Compound & Space group & System & Method & Remark & E_surf [J/m2] \\
\hline
Al6 Co1 Rh2 Ru3(001) surface & Immm, #71 & 6.3 Å thick & GGA-PBEsol & - & 2.46 \\
Ba1 Ca1 Pb1(100) surface & P4/nmm, #129 & 10.5 Å thick & GGA-PBEsol & - & 0.60 \\
Ba3 Pb5(110) surface & Cmcm, #63 & 14.0 Å thick & r²SCAN & - & 0.44 \\
Mo1 N3 Zr2(100) surface & C2/m, #12 & 5.7 Å thick & r²SCAN & - & 2.37 \\
Co2 Si1 Zn1(110) surface & Fm-3m, #225 & 3.9 Å thick & vdW-DF-cx & - & 2.35 \\
SrRh2Sn2 & P4/nmm & (100) surface, 6.8 Å film & r²SCAN & - & 1.02 \\
Ge1 Rh1 Zr4(100) surface & I422, #97 & 6.5 Å thick & HISS+SOC & doubtful: it includes the strain energy of another functional's geometry & 2.12 \\
Hg3 S2 Se1(11-20) surface & P3m1, #156 & 8.4 Å thick & r2SCAN+D4 & doubtful: the cells may differ in a second way, such as a distortion that only some of them made, so their differences needn't come from the stated change & 0.27 \\